Calculated properties

WZn7 (Fm-3m)
functional: PET-OMat-S (machine-learned potential)
volume per atom: 14.9 A^3/atom

SrCaSc4O8 (F-43m), under biaxial strain of +2.25% in the (110) plane
functional: LDA
calculated Eg (direct): 3.727 eV

VS2 (R3m), uniaxially strained by -3.6% along [1-100], zero transverse strain
functional: SCAN+rVV10
magnetization M: 0.32 μ_B/atom

chalcopyrite ZnSiP2 (I-42d), -3% uniaxial strain along [110]
functional: vdW-DF2
strain energy: 7.749 meV per atom
uniaxial stress σ (positive in tension): -4.073 GPa

V5Mo2 (I4/mmm)
functional: HSE06
volume per atom: 13.6 A^3/atom

ScAlF6 (Fm-3m), keeping the YAlF6 lattice
functional: r2SCAN
lowest optical phonon frequency at Γ (imaginary shown as negative): 116.4 cm^-1
ε∞ (isotropic average): 1.980
mean long-wavelength refractive index: 1.407
optical birefringence (extraordinary minus ordinary): 0.000

α′-Ag3In (Pm-3m)
functional: PET-OMat-S (machine-learned potential)
E_form: -0.05 eV atom⁻¹

NiSbTe (Pmn21)
functional: r2SCAN
E_form: -0.21 eV atom⁻¹

Mg2STe (P3m1), -1% strain applied along the [0001] axis
functional: sX-LDA
volume per atom: 26.1 A^3/atom

AgGaCl3Br (P1), -1% strain applied along the [100] axis
functional: HSE06+BSE
binding energy of the first direct exciton: 1.221 eV
lowest bright exciton energy: 3.502 eV
n_BSE(589 nm): 1.865

tetragonal MoO2
functional: TM
density of states N(E) averaged over approximately EF ± 0.2 eV: 0.224 states/eV per atom
electron spin polarization in an energy window around EF: 92.76 %
largest local spin magnetic moment μ_spin: 1.806 Bohr magnetons

ScAl2N3 (I-4m2), -1% uniaxial strain along [001]
functional: WC
strain energy: 0.461 meV per atom
uniaxial stress σ (positive in tension): -1.246 GPa